According to DFT-r2SCAN, Sn2Pd3Sb (space group Cmcm, No. 63) has an interband imaginary permittivity ε″ at 0.5 eV of 105, an interband imaginary permittivity ε″ at 0.75 eV of 48, an interband imaginary permittivity ε″ at 1 eV of 31, an interband imaginary permittivity ε″ at 1.25 eV of 21, an interband imaginary permittivity ε″ at 1.5 eV of 19 and an interband imaginary permittivity ε″ at 2 eV of 14.
According to DFT-r2SCAN, Zr3YN4 (space group Cmmm, No. 65) has a dip position in the reflection spectrum of 420 nm and a R_min at the reflectivity dip of 7 %.
At the r2SCAN+rVV10 shifted to the HSE06 gap level, C16H14N4NiO6S4 (space group P-1) shows a 589 nm refractive index along an indicatrix axis inclined at 46° to b of 1.67, a refractive index at 589 nm at 18° to the c axis of 2.04 and an index of refraction at 40° to the a-axis for a wavelength of 589 nm of 2.58.
According to DFT-r2SCAN, ZnRhSr (space group Pnma, No. 62) has an unscreened intraband plasma energy of 3.57 eV, a minimum unscreened ħω_p over polarizations of 3.01 eV, an energy of the lowest plasmon mode of 6.21 eV, a localised surface plasmon Q factor (−ε_1/ε_2) for 633 nm light of 0.01, an α_s (opaque sample) of 44 % and a daylight transmittance of a 10 nm film of 27 %.
According to DFT-r2SCAN, Pd9Fe2V (space group P4/mmm, No. 123) has a total magnetic moment per atom of 0.9 μB/atom.
At the r2SCAN shifted to the HSE06 gap level, Be2RaP2 (space group I4/mmm, No. 139) shows a refractive index n (λ → ∞) of 3.00, a high-frequency dielectric constant ε_∞ of 9.03, an index of refraction at 589 nm of 3.18, a zero-frequency electronic birefringence Δn(0) of 0.115, a birefringence value (Δn) at λ = 589 nm of 0.225 and a direct optical absorption onset E_onset at 1 μm⁻¹ of 1.18 eV.
At the DFT-r2SCAN level, Sn3Mg4Ca (space group P4/mmm, No. 123) shows an absorption cross section per unit volume of a small sphere in water from 400 to 700 nm of 7.3 μm²/μm³ and an absorption cross section per unit volume of a small sphere in water from 700 to 1350 nm of 1.5 μm²/μm³.
At the r2SCAN+rVV10 level, Cs3SbS4·H2O (space group P21/c, No. 14) shows a pressure coefficient of the band gap dE_g/dP of 65.5 meV/GPa, a theoretical bandgap volume deformation potential α_V of -1.10 eV, a theoretical dE_g^dir/d ln V of -1.04 eV and a B of 16.7 GPa.
At the r2SCAN shifted to the HSE06 gap with spin–orbit coupling level, ZnTl2RbBr5 (space group I4/mcm, No. 140) shows a direct optical absorption onset E_onset at 1 μm⁻¹ of 3.59 eV, a theoretical onset energy in excess of the band gap E_g of 0.10 eV, a direct optical absorption onset E_onset at 10 μm⁻¹ of 3.96 eV, an absorption coefficient at 589 nm from direct transitions of 0.00 per μm and an ideal solar conversion efficiency of a 0.5 micron thick PV cell without phonon-assisted absorption of 1.0 %.
According to DFT-r2SCAN, Zn4CaBa (space group Immm, No. 71) has an electron occupation of the 5p subshell per barium atom of 6.0, a Ba 5p-band center vs. E_F (occupied states) of -13.76 eV, an electron occupation of the 3d subshell per zinc atom of 10 and a Zn 3d-band center vs. E_F (occupied states) of -7.38 eV.
At the DFT-r2SCAN level, AlScZnO4 (space group Imma, No. 74) shows a b-axis electron effective mass of 0.35 m_e, a conduction-band effective mass along c of 0.42 m_e and an electron m* (∥ a) of 0.46 m_e.
At the r2SCAN+rVV10 level, SnInAgTe4 (space group I-4, No. 82) shows a theoretical dE_g^dir/d ln V of -0.34 eV and a B of 29.4 GPa.
According to DFT-r2SCAN, Bi(HSO4)3 (space group P63) has a H NQCC (absolute value) of 0.212 MHz, a highest ν_NQR(H) of 0.167 MHz, a principal EFG component V_zz at the S site of 4.44 ×10²¹ V/m², an EFG asymmetry parameter η at the S site of 0.50, a S NQCC (absolute value) of 7.46 MHz and a highest ν_NQR(S) of 3.88 MHz.
According to r2SCAN with spin–orbit coupling, K2NaO3N (space group I4cm, No. 108) has a spin splitting of the valence band of 0.00 meV and a spin splitting of the conduction band of 0.00 meV.
At the DFT-r2SCAN level, CuPtCo (space group Pmmn, No. 59) shows a nearest-neighbour Co–Co distance of 2.49 Å, a nearest-neighbour Cu–Cu distance of 2.53 Å and a shortest Co–Pt bond length of 2.60 Å.
According to DFT-r2SCAN, Al3Mo12Si (space group Pmmm, No. 47) has an elastic stiffness constant C11 of 465 GPa, an elastic stiffness constant C12 of 130 GPa, an elastic stiffness constant C13 of 132 GPa, an elastic stiffness constant C22 of 465 GPa, an elastic stiffness constant C23 of 131 GPa and an elastic stiffness constant C33 of 465 GPa.